Relaxed structures from a DFT study of the etch step (*Ge)2(*GeH)Ge(OH) + H2O(g) + H2O(g) → (*Ge)2Ge(OH)2 + *GeH2 + H2O(g) (H2O breaking the Ge-Ge dimer bond, with a second H2O as the proton's relay) on Ge(100)-(2×1), with one OH and one H on each dimer, and every OH on the same side of the row

They can include metastable forms, forms that only their symmetry keeps from distorting, and reference structures, such as a clean host or a free molecule. Many lattices were held, and may come from another functional. Learned potentials proposed many of the starting structures, and made any amorphous part.

A slab (56 Ge, 26 H and 5 O atoms), relaxed in r2SCAN+rVV10 with the first 32 atoms held:
87
Lattice="11.3135 0 0 0 11.3135 0 0 0 30" pbc="T T F"
H 3.679 0.85 6.012
H 9.329 0.845 6
H 4.81 1.982 6.005
H 10.466 1.981 6.005
H 0.845 3.673 6
H 6.507 3.678 6.012
H 1.98 4.81 6.005
H 7.639 4.811 6.005
H 3.673 6.502 6
H 9.335 6.507 6.012
H 4.809 7.637 6.005
H 10.467 7.639 6.005
H 0.85 9.335 6.012
H 6.502 9.33 6
H 1.982 10.467 6.005
H 7.637 10.466 6.005
Ge 2.828 0 6.94
Ge 8.485 0 6.94
Ge 0 2.828 6.94
Ge 5.657 2.828 6.94
Ge 2.828 5.657 6.94
Ge 8.485 5.657 6.94
Ge 0 8.485 6.94
Ge 5.657 8.485 6.94
Ge 1.414 1.414 8.354
Ge 7.071 1.414 8.354
Ge 4.243 4.243 8.354
Ge 9.899 4.243 8.354
Ge 1.414 7.071 8.354
Ge 7.071 7.071 8.354
Ge 4.243 9.899 8.354
Ge 9.899 9.899 8.354
Ge 11.292 0.019 9.763
Ge 2.827 2.846 9.767
Ge 8.504 2.802 9.765
Ge 0.01 5.648 9.766
Ge 5.628 5.683 9.765
Ge 2.849 8.455 9.763
Ge 8.473 8.485 9.767
Ge 5.675 11.312 9.757
Ge 4.277 1.441 11.134
Ge 7.06 4.24 11.095
Ge 9.887 7.052 11.147
Ge 1.411 9.889 11.092
Ge 1.429 4.257 11.219
Ge 7.066 9.897 11.206
Ge 9.894 1.406 11.256
Ge 4.235 7.066 11.268
Ge 2.857 11.293 12.44
Ge 5.692 2.868 12.547
Ge 8.459 5.603 12.517
Ge -0.001 8.489 12.495
Ge 0.023 2.851 12.657
Ge 2.81 5.646 12.725
Ge 5.658 8.521 12.677
Ge 8.463 11.276 12.684
Ge 1.498 1.347 13.927
Ge 7.012 1.431 14.025
Ge 9.872 4.285 14.025
Ge 1.341 7.147 14.043
Ge 7.15 7.061 13.977
Ge 9.963 9.85 14.044
Ge 4.172 9.967 14.027
Ge 4.272 4.165 14.082
Ge 0.583 10.814 15.213
Ge 5.137 0.501 15.305
Ge 3.322 2.247 15.285
Ge 10.799 6.163 15.3
Ge 9.029 7.954 15.276
Ge 2.317 9.006 15.293
Ge 8.624 2.673 15.36
Ge 5.604 5.788 15.362
H 9.64 1.665 15.918
O 4.439 7.035 15.932
H 7.983 3.308 16.609
H 5.505 0.127 16.757
H 11.151 5.799 16.759
H 2.58 8.76 16.792
O 0.341 0.214 16.866
O 2.762 2.657 16.942
H 6.776 4.507 16.944
H 4.213 6.848 16.853
O 8.605 8.48 16.946
O 6.287 5.34 16.957
H 2.053 2.047 17.196
H 8.061 7.813 17.385
H 11.202 10.92 17.463

A slab (56 Ge, 26 H and 5 O atoms), relaxed in r2SCAN+rVV10 with the first 32 atoms held:
87
Lattice="11.3135 0 0 0 11.3135 0 0 0 30" pbc="T T F"
H 3.679 0.85 6.012
H 9.329 0.845 6
H 4.81 1.982 6.005
H 10.466 1.981 6.005
H 0.845 3.673 6
H 6.507 3.678 6.012
H 1.98 4.81 6.005
H 7.639 4.811 6.005
H 3.673 6.502 6
H 9.335 6.507 6.012
H 4.809 7.637 6.005
H 10.467 7.639 6.005
H 0.85 9.335 6.012
H 6.502 9.33 6
H 1.982 10.467 6.005
H 7.637 10.466 6.005
Ge 2.828 0 6.94
Ge 8.485 0 6.94
Ge 0 2.828 6.94
Ge 5.657 2.828 6.94
Ge 2.828 5.657 6.94
Ge 8.485 5.657 6.94
Ge 0 8.485 6.94
Ge 5.657 8.485 6.94
Ge 1.414 1.414 8.354
Ge 7.071 1.414 8.354
Ge 4.243 4.243 8.354
Ge 9.899 4.243 8.354
Ge 1.414 7.071 8.354
Ge 7.071 7.071 8.354
Ge 4.243 9.899 8.354
Ge 9.899 9.899 8.354
Ge 11.292 0.019 9.762
Ge 2.827 2.845 9.766
Ge 8.507 2.803 9.765
Ge 0.007 5.645 9.764
Ge 5.629 5.684 9.765
Ge 2.851 8.459 9.764
Ge 8.471 8.485 9.767
Ge 5.671 11.311 9.76
Ge 4.273 1.441 11.138
Ge 7.067 4.245 11.093
Ge 9.881 7.048 11.144
Ge 1.415 9.895 11.092
Ge 1.425 4.254 11.216
Ge 7.061 9.893 11.208
Ge 9.898 1.409 11.256
Ge 4.24 7.071 11.268
Ge 5.701 2.867 12.537
Ge 8.455 5.606 12.527
Ge 0.003 8.481 12.479
Ge 2.849 11.303 12.455
Ge 0.025 2.852 12.664
Ge 2.804 5.651 12.711
Ge 5.662 8.513 12.692
Ge 8.459 11.28 12.675
Ge 1.48 1.343 13.961
Ge 7.025 1.443 14.024
Ge 4.262 4.159 14.049
Ge 9.868 4.279 14.026
Ge 7.141 7.046 14.01
Ge 1.342 7.147 14.038
Ge 9.955 9.837 14.012
Ge 4.168 9.967 14.028
Ge 0.547 10.792 15.219
Ge 5.147 0.501 15.292
Ge 3.336 2.251 15.275
Ge 10.803 6.157 15.293
Ge 9.042 7.954 15.273
Ge 2.308 9.009 15.289
Ge 8.614 2.692 15.381
Ge 5.567 5.767 15.357
H 9.627 1.676 15.932
O 4.406 7.041 15.891
H 7.957 3.369 16.589
H 5.507 0.141 16.751
H 11.156 5.806 16.757
H 4.193 6.89 16.821
H 2.571 8.762 16.79
O 0.235 0.109 16.888
O 2.874 2.747 16.943
O 6.24 5.276 16.947
O 8.677 8.54 16.941
H 6.128 4.336 17.128
H 2.192 2.156 17.288
H 10.965 10.833 17.382
H 8.231 7.857 17.456

A slab (56 Ge, 26 H and 5 O atoms), relaxed in r2SCAN+rVV10 with the first 32 atoms held:
87
Lattice="11.3135 0 0 0 11.3135 0 0 0 30" pbc="T T F"
H 3.678 0.85 6.012
H 9.329 0.845 6
H 4.81 1.982 6.005
H 10.466 1.981 6.005
H 0.845 3.673 6
H 6.507 3.678 6.011
H 1.98 4.81 6.005
H 7.639 4.81 6.005
H 3.673 6.502 6
H 9.335 6.507 6.012
H 4.809 7.638 6.005
H 10.467 7.639 6.005
H 0.85 9.335 6.012
H 6.502 9.33 6
H 1.982 10.467 6.005
H 7.637 10.466 6.005
Ge 2.828 0 6.94
Ge 8.485 0 6.94
Ge 0 2.828 6.94
Ge 5.657 2.828 6.94
Ge 2.828 5.657 6.94
Ge 8.485 5.657 6.94
Ge 0 8.485 6.94
Ge 5.657 8.485 6.94
Ge 1.414 1.414 8.354
Ge 7.071 1.414 8.354
Ge 4.243 4.243 8.354
Ge 9.899 4.243 8.354
Ge 1.414 7.071 8.354
Ge 7.071 7.071 8.354
Ge 4.243 9.899 8.354
Ge 9.899 9.899 8.354
Ge 11.293 0.02 9.764
Ge 2.826 2.845 9.767
Ge 8.512 2.801 9.765
Ge 0.005 5.645 9.765
Ge 5.633 5.681 9.766
Ge 2.851 8.461 9.766
Ge 8.47 8.486 9.768
Ge 5.67 11.309 9.761
Ge 4.272 1.438 11.14
Ge 7.075 4.246 11.093
Ge 9.882 7.05 11.147
Ge 1.416 9.899 11.099
Ge 1.419 4.25 11.217
Ge 7.062 9.893 11.212
Ge 9.901 1.409 11.262
Ge 4.242 7.069 11.266
Ge 5.714 2.857 12.53
Ge 8.457 5.609 12.535
Ge 0.007 8.48 12.481
Ge 2.843 11.312 12.47
Ge 0.023 2.853 12.677
Ge 2.802 5.651 12.703
Ge 5.661 8.513 12.696
Ge 8.461 11.281 12.678
Ge 1.482 1.355 13.99
Ge 7.035 1.446 14.033
Ge 4.272 4.161 14.021
Ge 9.859 4.275 14.038
Ge 1.345 7.144 14.04
Ge 7.149 7.056 14.021
Ge 9.965 9.843 14.01
Ge 4.168 9.969 14.032
Ge 0.548 10.792 15.236
Ge 5.153 0.504 15.294
Ge 3.359 2.273 15.278
Ge 5.564 5.758 15.338
Ge 10.811 6.151 15.296
Ge 9.061 7.958 15.273
Ge 2.306 9.006 15.294
Ge 8.612 2.692 15.407
H 9.636 1.671 15.925
O 4.26 6.887 15.883
H 7.943 3.361 16.605
H 4.52 7.304 16.714
H 5.509 0.142 16.755
H 11.164 5.805 16.761
H 2.579 8.756 16.793
O 0.207 0.064 16.914
O 2.947 2.813 16.947
O 6.345 5.265 16.879
O 8.688 8.54 16.944
H 2.289 2.226 17.341
H 5.78 4.659 17.375
H 10.902 10.79 17.366
H 8.34 7.82 17.485

A slab (56 Ge, 26 H and 5 O atoms), relaxed in r2SCAN+rVV10 with the first 32 atoms held:
87
Lattice="11.3135 0 0 0 11.3135 0 0 0 30" pbc="T T F"
H 3.679 0.85 6.012
H 9.329 0.845 6
H 4.81 1.982 6.005
H 10.466 1.981 6.005
H 0.845 3.673 6
H 6.507 3.678 6.012
H 1.98 4.81 6.005
H 7.639 4.811 6.005
H 3.673 6.502 6
H 9.335 6.507 6.012
H 4.809 7.637 6.005
H 10.467 7.639 6.005
H 0.85 9.335 6.012
H 6.502 9.33 6
H 1.982 10.467 6.005
H 7.637 10.466 6.005
Ge 2.828 0 6.94
Ge 8.485 0 6.94
Ge 0 2.828 6.94
Ge 5.657 2.828 6.94
Ge 2.828 5.657 6.94
Ge 8.485 5.657 6.94
Ge 0 8.485 6.94
Ge 5.657 8.485 6.94
Ge 1.414 1.414 8.354
Ge 7.071 1.414 8.354
Ge 4.243 4.243 8.354
Ge 9.899 4.243 8.354
Ge 1.414 7.071 8.354
Ge 7.071 7.071 8.354
Ge 4.243 9.899 8.354
Ge 9.899 9.899 8.354
Ge 5.671 0.006 9.757
Ge 11.292 0.018 9.763
Ge 2.826 2.849 9.769
Ge 8.51 2.794 9.761
Ge 0.016 5.647 9.767
Ge 5.627 5.683 9.763
Ge 2.84 8.461 9.768
Ge 8.471 8.488 9.766
Ge 4.27 1.442 11.14
Ge 7.06 4.229 11.08
Ge 9.887 7.052 11.141
Ge 1.4 9.892 11.107
Ge 1.435 4.26 11.23
Ge 7.07 9.91 11.201
Ge 9.9 1.404 11.26
Ge 4.234 7.07 11.264
Ge 5.696 2.869 12.545
Ge 8.461 5.587 12.492
Ge 11.295 8.487 12.511
Ge 2.844 11.303 12.454
Ge 0.029 2.848 12.662
Ge 2.824 5.65 12.737
Ge 5.651 8.539 12.658
Ge 8.468 11.277 12.692
Ge 7.143 7.056 13.916
Ge 1.493 1.355 13.962
Ge 7.024 1.442 14.025
Ge 9.865 4.276 14.017
Ge 1.346 7.152 14.047
Ge 4.168 9.973 14.028
Ge 4.3 4.177 14.093
Ge 9.951 9.849 14.078
Ge 9.001 7.892 15.25
Ge 0.581 10.796 15.246
Ge 5.149 0.503 15.297
Ge 3.348 2.264 15.288
Ge 5.619 5.824 15.349
Ge 10.809 6.148 15.286
Ge 2.323 9.005 15.306
Ge 8.577 2.729 15.388
H 9.601 1.705 15.93
O 4.357 7.014 15.861
H 7.909 3.395 16.59
H 5.516 0.123 16.749
H 11.133 5.789 16.754
H 4.331 7.031 16.826
H 2.583 8.76 16.805
O 2.828 2.725 16.947
O 6.388 5.353 16.894
O 8.261 8.025 16.906
H 10.894 0.579 17.043
O 0.31 11.262 16.979
H 7.029 6.043 17.132
H 2.275 2.026 17.32
H 8.895 8.328 17.567

A slab (56 Ge, 28 H and 6 O atoms), relaxed in r2SCAN+rVV10 with the first 32 atoms held:
90
Lattice="11.3135 0 0 0 11.3135 0 0 0 30" pbc="T T F"
H 3.679 0.85 6.012
H 9.329 0.845 6
H 4.81 1.982 6.005
H 10.466 1.981 6.005
H 0.845 3.673 6
H 6.507 3.678 6.012
H 1.98 4.81 6.005
H 7.639 4.811 6.005
H 3.673 6.502 6
H 9.335 6.507 6.012
H 4.809 7.637 6.005
H 10.467 7.639 6.005
H 0.85 9.335 6.012
H 6.502 9.33 6
H 1.982 10.467 6.005
H 7.637 10.466 6.005
Ge 2.828 0 6.94
Ge 8.485 0 6.94
Ge 0 2.828 6.94
Ge 5.657 2.828 6.94
Ge 2.828 5.657 6.94
Ge 8.485 5.657 6.94
Ge 0 8.485 6.94
Ge 5.657 8.485 6.94
Ge 1.414 1.414 8.354
Ge 7.071 1.414 8.354
Ge 4.243 4.243 8.354
Ge 9.899 4.243 8.354
Ge 1.414 7.071 8.354
Ge 7.071 7.071 8.354
Ge 4.243 9.899 8.354
Ge 9.899 9.899 8.354
Ge 11.294 0.021 9.766
Ge 8.512 2.809 9.762
Ge 2.803 2.852 9.766
Ge 0.015 5.634 9.761
Ge 5.638 5.678 9.766
Ge 2.854 8.467 9.763
Ge 8.46 8.509 9.766
Ge 5.671 11.291 9.761
Ge 4.235 1.407 11.097
Ge 7.085 4.249 11.097
Ge 9.892 7.065 11.095
Ge 1.426 9.906 11.099
Ge 9.902 1.419 11.259
Ge 1.401 4.24 11.258
Ge 4.248 7.079 11.258
Ge 7.059 9.896 11.259
Ge 5.678 2.81 12.444
Ge 0.021 8.466 12.446
Ge 2.827 0.005 12.494
Ge 8.484 5.664 12.492
Ge 8.478 0.003 12.702
Ge 11.306 2.832 12.736
Ge 2.822 5.663 12.698
Ge 5.652 8.488 12.739
Ge 6.999 1.481 14.03
Ge 4.307 4.151 13.956
Ge 9.827 4.323 14.044
Ge 1.343 7.136 14.03
Ge 9.962 9.803 13.961
Ge 4.171 9.979 14.049
Ge 1.481 1.356 14.054
Ge 7.139 7.012 14.058
Ge 6.168 5.092 15.226
Ge 0.51 10.752 15.226
Ge 5.14 0.528 15.308
Ge 3.377 2.316 15.282
Ge 7.965 3.343 15.29
Ge 10.798 6.18 15.307
Ge 9.035 7.968 15.288
Ge 2.308 8.997 15.298
H 5.517 0.168 16.765
H 8.3 2.989 16.753
H 11.177 5.818 16.764
H 2.644 8.642 16.767
O 0.278 2.634 16.907
O 3.047 2.9 16.942
O 5.641 5.571 16.91
O 5.933 8.279 16.913
O 8.704 8.551 16.948
O 11.296 11.24 16.908
H 0.041 1.692 17.055
H 2.078 2.872 17.093
H 5.697 7.336 17.06
H 7.735 8.521 17.099
H 4.925 4.997 17.214
H 10.583 10.665 17.217
H 10.966 3.154 17.421
H 5.306 8.799 17.426
